DFT results

At the DFT-r2SCAN level, an O atom (bonded to 2 Ga; to 1 In and 2 Ga without the defect; 1.55 Å from the defect) at interstitial H (charge -1; as a hydroxyl; nearest metals Ga at 2.4 Å, Ga at 2.5 Å, Ga at 2.5 Å, In at 2.9 Å and Ga at 3.2 Å) in amorphous indium gallium oxide with an atomic In:Ga ratio of 1:2 (remark: not checked against measurements; a learned potential made the glass; metals trap two of the electrons, and in HSE06 such forms are almost never as stable as charge +1; without the cell's charged background, about 0.2 eV higher per unit of positive charge; with the core hole its sign may differ) shows an initial-state O 1s binding energy relative to the average for oxygen in the defect-free film of -0.52 eV and a change in the atom's initial-state O 1s binding energy on introducing the defect of -0.68 eV.
At the DFT-r2SCAN level, an O atom (bonded to 4 In; 3.88 Å from the defect) at an O vacancy with one H 2.6 Å away (charge -1; as H on metal; the missing O was bonded to 3 In and 1 Zn; the metals nearest to the vacant site are Ga at 1.7 Å, In at 1.7 Å, In at 2.5 Å, In at 2.9 Å and Zn at 3.2 Å) in amorphous InGaZnO_x (In/Ga/Zn molar ratio 4/1/1) (remark: not checked against measurements; a learned potential made the glass; metals trap two of the electrons, and in HSE06 such forms are almost never as stable as charge +1; without the cell's charged background, about 0.2 eV higher per unit of positive charge; with the core hole its sign may differ) shows an initial-state O 1s binding energy relative to the average for oxygen in the defect-free film of -0.15 eV and a change in the atom's initial-state O 1s binding energy on introducing the defect of -0.18 eV.
According to DFT-r2SCAN, an O atom (bonded to 3 Ga; 3.57 Å from the defect) at interstitial H (charge -1; as H on metal; nearest metals Ga at 1.7 Å, Zn at 1.8 Å, Ga at 2.8 Å, Ga at 3.0 Å and Ga at 3.1 Å) in amorphous InGaZnO_x (In/Ga/Zn molar ratio 1/4/1) (remark: not checked against measurements; a learned potential made the glass; usually not the lowest form at this charge; without the cell's charged background, about 0.2 eV higher per unit of positive charge; with the core hole its sign may differ) has an initial-state O 1s binding energy relative to the average for oxygen in the defect-free film of 0.13 eV and a change in the atom's initial-state O 1s binding energy on introducing the defect of -0.35 eV.
At the DFT-r2SCAN level, an O atom (bonded to 4 Ga; 2.92 Å from the defect) at an O vacancy holding two H (charge +2; as one H on metal and a hydroxyl; the missing O was bonded to 2 Ga and 1 Zn; nearest metals Ga at 1.8 Å, Ga at 1.9 Å, Zn at 3.2 Å, Ga at 3.4 Å and Ga at 3.5 Å) in amorphous gallium zinc oxide with an atomic Ga:Zn ratio of 2:1 (remark: not checked against measurements; a learned potential made the glass; without the cell's charged background, about 0.2 eV higher per unit of positive charge; with the core hole its sign may differ) shows an initial-state O 1s binding energy relative to the average for oxygen in the defect-free film of 0.53 eV and a change in the atom's initial-state O 1s binding energy on introducing the defect of 0.31 eV.
At the DFT-r2SCAN level, an O atom (bonded to 2 In and 1 Ga; 3.14 Å from the defect) at an O vacancy with one H 2.8 Å away (charge -1; as H on metal; the missing O was bonded to 4 In; the metals nearest to the vacant site are In at 1.7 Å, In at 2.0 Å, In at 2.2 Å, In at 2.4 Å and Ga at 3.4 Å) in amorphous InGaZnO_x (In/Ga/Zn molar ratio 3/2/1) (remark: not checked against measurements; a learned potential made the glass; it may ionize in a larger cell; metals trap two of the electrons, and in HSE06 such forms are almost never as stable as charge +1; without the cell's charged background, about 0.2 eV higher per unit of positive charge; with the core hole its sign may differ) shows an initial-state O 1s binding energy relative to the average for oxygen in the defect-free film of -0.60 eV and a change in the atom's initial-state O 1s binding energy on introducing the defect of -0.06 eV.
According to DFT-r2SCAN, an O atom (bonded to 2 In and 2 Zn; 2.88 Å from the defect) at interstitial H (charge -1; as a hydroxyl; nearest metals Zn at 2.2 Å, In at 2.4 Å, In at 2.5 Å, In at 2.7 Å and In at 3.1 Å) in amorphous indium zinc oxide with an atomic In:Zn ratio of 5:1 (remark: not checked against measurements; a learned potential made the glass; the structure isn't a minimum in HSE06; it may ionize in a larger cell; metals trap two of the electrons, and in HSE06 such forms are almost never as stable as charge +1; includes a lasting rearrangement of the glass; without the cell's charged background, about 0.2 eV higher per unit of positive charge; with the core hole its sign may differ) has an initial-state O 1s binding energy relative to the average for oxygen in the defect-free film of 0.36 eV and a change in the atom's initial-state O 1s binding energy on introducing the defect of 0.24 eV.
At the DFT-r2SCAN level, an O atom (neighbours Zn at 1.88 Å (which has 4 O), Zn at 1.91 Å (3 O), Zn at 1.97 Å (4 O); 2.32 Å from the defect) at an O vacancy with one H 3.4 Å away (charge -1; as H on metal; the missing O was bonded to 4 Zn; the metals nearest to the vacant site are In at 1.8 Å, Zn at 1.9 Å, Zn at 1.9 Å, Zn at 2.7 Å and Zn at 3.1 Å) in amorphous indium zinc oxide with an atomic In:Zn ratio of 1:3 (remark: not checked against measurements; a learned potential made the glass; it may ionize in a larger cell; metals trap two of the electrons, and in HSE06 such forms are almost never as stable as charge +1; without the cell's charged background, about 0.2 eV higher per unit of positive charge; with the core hole its sign may differ) shows an initial-state O 1s binding energy relative to the average for oxygen in the defect-free film of -1.23 eV and a change in the atom's initial-state O 1s binding energy on introducing the defect of -1.43 eV.
According to DFT-r2SCAN, an O atom (bonded to 1 Ga and 3 Zn; to 1 Ga and 2 Zn without the defect; 2.87 Å from the defect) at interstitial H (charge +1; as a hydroxyl; nearest metals In at 2.5 Å, Zn at 2.5 Å, Zn at 2.5 Å, Ga at 2.8 Å and Zn at 3.1 Å) in InGaZnO₄ with an amorphous structure (remark: not checked against measurements; a learned potential made the glass; without the cell's charged background, about 0.2 eV higher per unit of positive charge; with the core hole its sign may differ) has an initial-state O 1s binding energy relative to the average for oxygen in the defect-free film of 0.61 eV and a change in the atom's initial-state O 1s binding energy on introducing the defect of 0.24 eV.
According to DFT-r2SCAN, an O atom (bonded to 1 In, 1 Ga and 1 Zn; 2.72 Å from the defect) at interstitial H (charge -1; as H on metal; nearest metals Zn at 1.7 Å, Zn at 1.8 Å, Zn at 1.9 Å, Ga at 3.5 Å and In at 3.5 Å) in amorphous In-Ga-Zn oxide (In:Ga:Zn = 2:1:3) (remark: not checked against measurements; a learned potential made the glass; usually not the lowest form at this charge; includes a lasting rearrangement of the glass; without the cell's charged background, about 0.2 eV higher per unit of positive charge; with the core hole its sign may differ) has an initial-state O 1s binding energy relative to the average for oxygen in the defect-free film of -0.20 eV and a change in the atom's initial-state O 1s binding energy on introducing the defect of 0.14 eV.
At the DFT-r2SCAN level, an O atom (bonded to 1 Ga and 2 Zn; 3.81 Å from the defect) at an O vacancy holding one H (charge +1; as H on metal; the missing O was bonded to 2 Ga and 1 Zn; nearest metals Ga at 1.5 Å, Ga at 2.1 Å, Zn at 2.3 Å, Ga at 3.3 Å and Ga at 3.4 Å) in amorphous gallium zinc oxide with an atomic Ga:Zn ratio of 1:1 (remark: not checked against measurements; a learned potential made the glass; without the cell's charged background, about 0.2 eV higher per unit of positive charge; with the core hole its sign may differ) shows an initial-state O 1s binding energy relative to the average for oxygen in the defect-free film of -0.51 eV and a change in the atom's initial-state O 1s binding energy on introducing the defect of 0.00 eV.
According to DFT-r2SCAN, an O atom (bonded to 1 In and 2 Ga; 3.92 Å from the defect) (the lower in shift of 2 such) at interstitial H (charge -1; as a hydroxyl; nearest metals Zn at 2.3 Å, Ga at 2.5 Å, In at 2.7 Å, In at 3.0 Å and Ga at 3.1 Å) in amorphous InGaZnO_x (In/Ga/Zn molar ratio 2/3/1) (remark: not checked against measurements; a learned potential made the glass; it may ionize in a larger cell; metals trap two of the electrons, and in HSE06 such forms are almost never as stable as charge +1; includes a lasting rearrangement of the glass; without the cell's charged background, about 0.2 eV higher per unit of positive charge; with the core hole its sign may differ) has an initial-state O 1s binding energy relative to the average for oxygen in the defect-free film of -0.59 eV and a change in the atom's initial-state O 1s binding energy on introducing the defect of -0.06 eV.